Calculated properties

Calculations on Ca on Hf's site next to W on Hf's site in monoclinic HfO2 (space group P21/c) with DFT-HSE06 yield a binding energy of the complex for (Ca_Hf–W_Hf)^{0} formed from Ca_Hf^{2-} + W_Hf^{2+} (isolated defects minus complex) of 1.21 eV, a binding energy of the complex for (Ca_Hf–W_Hf)^{1-} formed from Ca_Hf^{2-} + W_Hf^{1+} (isolated defects minus complex) of 0.68 eV, a binding energy of the complex for (Ca_Hf–W_Hf)^{2-} formed from Ca_Hf^{2-} + W_Hf^{0} (isolated defects minus complex) of 0.16 eV and a binding energy of the complex for (Ca_Hf–W_Hf)^{3-} formed from Ca_Hf^{2-} + W_Hf^{1-} (isolated defects minus complex) of -0.32 eV.